Simulation summary

Q: What does DFT-LDA give for a sheet of VCl3 (+1.2% biaxial strain in its plane)?
A: The net magnetization is 0.5 Bohr magnetons per atom.

Q: What does SevenNet-l3i5 (machine-learned potential) give for a two-dimensional (2D) nanosheet of WMoS$_4$ (-0.5% in-plane biaxial strain)?
A: The ΔE vs. the undeformed cell is 0.773 meV atom⁻¹ and the avg. in-plane σ$_{2D}$ (tension > 0) is -0.852 N/m.

Q: What does DFT-LDA give for a two-dimensional (2D) nanosheet of Ge$_2$PBr (+1% in-plane biaxial strain)?
A: The frequency of the lowest Γ-point optical mode (negative values denote imaginary frequencies) is 37.96 1/cm.

Q: What does PBE+D3 give for Mg4NSbBr2 in I-4m2?
A: The V/N is 21 Å³/atom.